Calculated properties

[HSE06@PBE] As₄CsF₁₃ (space group I4̄), neutral F vacancy (site 2 of 4), 36 atoms/cell: theoretical gap between filled and empty levels = 2.700 eV, net spin moment of the cell = 1 μB, largest spin moment on one atom = 0.342 μB
[MACE-MPA-0+D3(BJ) (machine-learned potential)] SiGe5N8 (space group Pm), neutral Ge vacancy (site 3 of 5), 28-atom cell, from the pure elements: formation energy = 9.1 eV
[PBEsol] Ge₂NiPt (space group Pmn2₁): volume = 15 Å³/atom
[r2SCAN] ordered Si₂Ge₀.₅Sn₀.₅C (space group Cm) (remark: doubtful: it includes the strain energy of another functional's geometry): energy of mixing from Si4Ge3Sn and Si4C3Sn in the P3m1 structure = 101.2 meV/atom
[LDA] CsGaS₂-mC16 (remark: doubtful): mean electron effective mass = 0.29 m_e
[r2SCAN] NbPSe(100) surface (space group Immm), t_film = 3.4 Å: work function = 4.3 eV
[PBEsol] hafnium monosilicide (HfSi) (space group P6₃/mmc), (112̄0) slab, t_film = 9.3 Å (remark: doubtful: it includes the strain energy of another functional's geometry): surface energy = 1.8 J/m2
[PBE] titanium monoboride (TiB) (space group Pnma), (001) slab, t_film = 4.5 Å (remark: doubtful: it includes the strain energy of another functional's geometry): surface energy = 3.1 J/m2
[LDA] BrCl₃K₂Pd (space group Amm2): mean electron effective mass = 0.84 m_e
[r2SCAN] As₂BeGe (space group I4̄2d): volume = 20 Å³/atom
[LDA] VCrP2Se8 (space group C2), sheet, 1 layer: work function = 5.2 eV
[PBE] B₂Co₂Y(101) surface (space group I4/mmm), t_film = 13.3 Å: density of states within about 0.2 eV of the Fermi level = 0.469 states/eV per atom
[PBE] CN₂Nb₃ (space group Immm): formation energy = -0.9 eV/atom
[PBE] L12 Ni₃Pd: density of states within about 0.4 eV of the Fermi level = 1.534 states/eV per atom, spin polarisation near the Fermi level = -66.18 %, largest spin moment on one atom = 0.725 μB
[HSEsol] 4H-zinc sulfide (space group P6₃mc): theoretical smallest direct gap = 3.153 eV; vs lab value: band gap = 3.85 eV (4H)
[PBEsol] scheelite-type yttrium arsenate, Ca-for-Y substitution, 1/4 substitution: net spin moment of the cell = 1 μB, largest spin moment on one atom = 0.071 μB